r²SCAN run on GaBP2 (space group P3m1) finished: formation enthalpy = -0.19 eV atom⁻¹
MACE-MPA-0 (machine-learned potential) run on TiWRuCu (space group P4mm) finished: formation enthalpy = -0.07 eV atom⁻¹
r²SCAN run on TaWMo2 (space group F-43m, no. 216) finished: formation enthalpy = -0.10 eV atom⁻¹
PBE run on MgZnSe2 (space group R3m, no. 160) finished: formation enthalpy = -0.97 eV atom⁻¹
PBEsol run on BaSrPd4As4 (space group Cmmm, no. 65) finished: formation enthalpy = -0.79 eV atom⁻¹
MACE-MPA-0 (machine-learned potential) run on Ru3Rh (space group P-6m2, no. 187) finished: formation enthalpy = 0.01 eV atom⁻¹
PET-MAD-S 1.6 (machine-learned potential) run on TiMo2Pt (space group P42/mmc) finished: formation enthalpy = -0.35 eV atom⁻¹
PET-OMAD-S (machine-learned potential) run on Cu3SbTe4 (space group P-43m, no. 215) finished: formation enthalpy = 0.05 eV atom⁻¹